{"compound": "Y₂LuO₄Cl", "space_group": "P4/mmm", "system": "at p = 3 GPa", "method": "DFT (PBE)", "volume [Å³/atom]": 16}
{"compound": "GeSi3O8", "space_group": "Cmmm", "method": "B3LYP", "calculated smallest direct gap [eV]": 6.250}
{"compound": "zinc-blende SiGe", "space_group": "F-43m", "method": "DFT (PBEsol)", "energy relative to the Cm structure [meV/atom]": 7.41}
{"compound": "FeMn", "space_group": "Pm-3m", "system": "under uniaxial strain of +3% in the [111] direction, other dimensions fixed", "method": "DFT-LDA", "density of states within about 0.2 eV of the Fermi level [states/eV per atom]": 1.208, "mean Fermi velocity [10⁵ m/s]": 2.958, "spin polarisation near the Fermi level [%]": 49.37, "largest spin moment on one atom [μB]": 1.672}
{"compound": "TlNaBa2I6", "space_group": "P4/mmm", "method": "DFT (PBEsol)", "volume [Å³/atom]": 58}
{"compound": "NiTiSi₄", "space_group": "F222", "system": "at p = 20 GPa", "method": "DFT (PBE)", "calculated band gap [eV]": 0.0}
{"compound": "TiCu₄S₄", "space_group": "I-42m", "system": "under biaxial strain of -4.5% in the (001) plane", "method": "DFT (PBEsol)", "strain normal to the (001) plane [%]": 5.065}
{"compound": "HfZr4O10", "space_group": "R-3m", "method": "DFT (PBEsol)", "formation energy [eV/atom]": -3.5}